Simulation summary

MACE-MPA-0 (machine-learned potential) gives MnNiSn (P63/mmc) (remark: without LO-TO splitting) a highest phonon wavenumber at q = 0 (without LO–TO splitting) of 229 cm^-1.
r2SCAN gives Ag$_2$Hg$_2$TiS$_4$ (I-42m) (remark: without LO-TO splitting) a highest phonon wavenumber at q = 0 (without LO–TO splitting) of 374 cm^-1.
r2SCAN+rVV10 gives C$_5$Br$_8$F$_4$N$_2$O (C2/c) (remark: without LO-TO splitting) a highest phonon wavenumber at q = 0 (without LO–TO splitting) of 1091 cm^-1.
PET-OMat-S (machine-learned potential) gives Ba$_2$HfSe$_4$ (P2$_1$/m) (remark: without LO-TO splitting) a highest phonon wavenumber at q = 0 (without LO–TO splitting) of 250 cm^-1.
LDA gives KVSe$_2$ (P6$_3$/mmc) (remark: without LO-TO splitting) a highest phonon wavenumber at q = 0 (without LO–TO splitting) of 363 cm^-1.
PET-MAD-S 1.6 (machine-learned potential) predicts that Tl$_3$PoF (Pm-3m) (remark: without LO-TO splitting) has a highest phonon wavenumber at q = 0 (without LO–TO splitting) of 93 cm^-1.
PET-OMat-S (machine-learned potential) predicts that ZrRh4Au4 (I4/mmm) (remark: without LO-TO splitting) has a highest phonon wavenumber at q = 0 (without LO–TO splitting) of 197 cm^-1.
PBEsol+D3 gives GeSSe (Ima2) (remark: without LO-TO splitting) a highest phonon wavenumber at q = 0 (without LO–TO splitting) of 412 cm^-1.
PBEsol predicts that Au$_4$CoGa (Cmmm) (remark: without LO-TO splitting) has a highest phonon wavenumber at q = 0 (without LO–TO splitting) of 198 cm^-1.
EAM (force field) predicts that Ni$_8$Mg (I4/mmm) (remark: without LO-TO splitting) has a highest phonon wavenumber at q = 0 (without LO–TO splitting) of 397 cm^-1.
PET-OMat-S (machine-learned potential) predicts that ordered GaTe$_{0.5}$S$_{0.5}$ (P4/mmm) (in the unit cell of Al$_2$TeS) (remark: without LO-TO splitting) has a highest phonon wavenumber at q = 0 (without LO–TO splitting) of 184 cm^-1.
rVV10 gives XeF$_2$ (I4/mmm) (remark: without LO-TO splitting) a highest phonon wavenumber at q = 0 (without LO–TO splitting) of 451 cm^-1.